Simulation summary

| Compound | Symmetry | Functional | Result |
|---|---|---|---|
| K3Cu3P2 | R-3m | r2SCAN | max. principal κ_L (300 K, BTE, r2SCAN) 1.25 W m⁻¹ K⁻¹ |
| PdSc2Ge | Fm-3m | r2SCAN | spin polarization of the current (negative for minority spin) 0.00 %; smallest unscreened plasma frequency for any polarisation direction 4.19 eV; ħω_p (largest principal component) 4.19 eV; resistivity × mean free path (ρλ) 14.7 10⁻¹⁶ Ω m²; product of bulk resistivity and mean free path along the most favourable axis 14.7 10⁻¹⁶ Ω m²; resistivity × electron MFP, worst axis 14.7 10⁻¹⁶ Ω m² |